DFT results

amorphous HfO2 surface with OH at an areal density of 6.7 nm⁻², Cl atom (bonded to S; accepting an H bond from O; one of 2 alike) of intact adsorbed SOCl2, coverage 0.84 per nm² by PBEsol ΔSCF on r²SCAN+rVV10 geometries (remark: its lab check passed, but had no case like this; one small patch, and a learned potential made the glass; at best metastable, as a reacted form is lower; less sure, as electrons probably drifted into a level that the hole pulls down) → Cl 2p3/2 core ionization energy (relative to the vacuum level of the surface with no adsorbate, calibrated using one experimental peak) 204.38 eV
interstitial indium near the interface between amorphous SiO2 and amorphous InGaZnO4 in model 2, 5.1 Å into the amorphous InGaZnO4 from interface 1, bonded to 5 O at charge +3, Fermi level at the VBM of amorphous InGaZnO4, against tetragonal In by DFT-HSE06 (remark: one site in one model; includes a wider rearrangement of the stack; the defect moves or rebonds away from this site; not converged with the cell's size; an unsure charge correction; a hybrid's energy for a metal is a doubtful reference; not checked against measurements) → formation energy of the defect with charge q = +3 -6.98 eV